Ni2Rh (Immm) / DFT (r2SCAN) / real dielectric function ε1(633 nm): -16 / imaginary part of the dielectric function at 633 nm: 28
Ac2 La1 P4 Th1 (P2/m, #10) / r2SCAN+rVV10 / real dielectric function ε1(633 nm): 9.5 / imaginary part of the dielectric function at 633 nm: 6.3
Ca2 Cu4 Sb3 Sn1 (P4̄m2, #115) / DFT (r2SCAN) / real dielectric function ε1(633 nm): 10 / imaginary part of the dielectric function at 633 nm: 10
Sr2Pt3AuIn4 (P-4m2) / DFT (r2SCAN) / real dielectric function ε1(633 nm): -12 / imaginary part of the dielectric function at 633 nm: 15